First-principles data

GeLuRh [Pnma, no. 62], r2SCAN-optimized geometry with lattice parameters b < a < c
functional: r2SCAN
areal ballistic conductance for transport normal to the (001) plane: 0.265 ×10¹⁵ S/m²
areal ballistic conductance for transport normal to the (100) plane: 0.255 ×10¹⁵ S/m²
areal ballistic conductance for transport normal to the (010) plane: 0.368 ×10¹⁵ S/m²
areal ballistic conductance for transport normal to the (110) plane: 0.341 ×10¹⁵ S/m²
areal ballistic conductance for transport normal to the (101) plane: 0.282 ×10¹⁵ S/m²
areal ballistic conductance for transport normal to the (011) plane: 0.364 ×10¹⁵ S/m²

gas-phase reaction In(OMe)3 + NH3 → In(NH2)(OMe)2 + MeOH
functional: transition-state theory on CCSD(T)//PBE0-D3(BJ)
remark: not checked against measurements; the saddle lies below the separated products; the reactants first form a complex; the barrier from the reactants' complex may be much higher
log10 of the effective first-order rate constant in s⁻¹ for 100 Pa of coreactant at 200 °C: 6.8
log10 of the effective first-order rate constant in s⁻¹ for 100 Pa of coreactant at 300 °C: 6.1
log10 of the effective first-order rate constant in s⁻¹ for 100 Pa of coreactant at 400 °C: 5.6

WF6 on an amorphous SiO2 film surface with [OH] = 4.1 nm⁻², coverage 0.69 per nm², reacted: split into WF5 (on O) and F (on Si), 1 W-F bond opened
functional: rev-vdW-DF2//r2SCAN+rVV10
remark: the same calculation in r2SCAN+rVV10 missed its lab check; one small patch, and a learned potential made the glass; the surface is metastable, as it has a lower form; other products may be lower
reactive adsorption energy from the gas (negative if exothermic): -1.42 eV

In-Zn-O in the amorphous phase (In:Zn at. ratio 1:1), In atom (bonded to 6 O; 2.96 Å from the defect) at interstitial H (charge -1; as a hydroxyl; nearest metals Zn at 2.7 Å, In at 2.7 Å, In at 2.8 Å, Zn at 2.8 Å and In at 3.0 Å)
functional: LAK on r2SCAN geometries
remark: such values missed their lab check, which had only other elements; a learned potential made the glass; it may ionize in a larger cell; metals trap two of the electrons, and in HSE06 such forms are almost never as stable as charge +1; includes a lasting rearrangement of the glass
C_Q(¹¹⁵In): -260 MHz